Computed values

Crystal  Theory  Remark  Valence offset (film less substrate) [eV]  Conduction offset (film less substrate) [eV]
cubic Si(111) with an orthorhombic SrGa$_2$Te$_4$(010) overlayer  r2SCAN+rVV10 with HSE06 band edges  -  -0.493  -0.762
P63/mmc ScAl3C3(0001) on P3121 Te(10-10)  r2SCAN+rVV10 with HSE06 band edges  -  -0.0307  0.287
trigonal Si$_3$N$_4$(10$\bar{1}$0) with an orthorhombic BaZnF$_4$(110) overlayer  r2SCAN+rVV10 with HSE06 band edges  -  -3.72  -2.70
matlockite-type PbBrF(001) with a hexagonal AlN(10$\bar{1}$0) overlayer  r2SCAN+rVV10 with HSE06 band edges  -  0.530  2.91
orthorhombic perovskite BaTiO$_3$(010) with a cubic SrS(100) overlayer  r2SCAN+rVV10 with HSE06 band edges  -  1.24  1.14
rhombohedral AlF$_3$(10$\bar{1}$4) with a cubic GeTe(110) overlayer  r2SCAN+rVV10 with HSE06 band edges  -  7.81  -2.65
vacancy-ordered double perovskite Cs$_2$ZrCl$_6$(100) with an orthorhombic Ba$_2$ZnBi$_2$(010) overlayer  r2SCAN+rVV10 with HSE06 band edges  -  4.78  -0.110
P42/mnm MgSb2O6(100) on P213 RuSi(100)  r2SCAN+rVV10 with HSE06 band edges  -  -3.35  -0.779
cubic Cs$_2$TeCl$_6$(110) with a bixbyite Dy$_2$O$_3$(110) overlayer  r2SCAN+rVV10 with HSE06 band edges  4f levels left out  0.425  2.73
tetragonal CuInS$_2$(110) with a palmierite-type Ba$_3$V$_2$O$_8$(01$\bar{1}$2) overlayer  r2SCAN+rVV10 with HSE06 band edges  -  -2.76  1.40
rhombohedral Ca$_2$PI(10$\bar{1}$1) with an orthorhombic BaB$_2$Se$_6$(001) overlayer  r2SCAN+rVV10 with HSE06 band edges  -  -1.58  -1.31
B3 BeTe(100) with a kesterite-type Cu$_2$ZnSnS$_4$(100) overlayer  r2SCAN+rVV10 with HSE06 band edges  -  -0.341  -1.40
P63/mmc Li3P(10-11) on Pm-3m BaSnO3(100)  r2SCAN+rVV10 with HSE06 band edges  -  2.25  0.955
Fm-3m MgO(100) on I-4 Cu2ZnSnSe4(100)  r2SCAN+rVV10 with HSE06 band edges  -  -0.0935  5.84
F-43m BAs(100) on Fm-3m CsH(100), fit 2  r2SCAN+rVV10 with HSE06 band edges  -  -0.0271  -1.49
tetragonal ZnGeP$_2$(110) with a cubic PbTe(110) overlayer  r2SCAN+rVV10 with HSE06 band edges  -  0.126  -1.36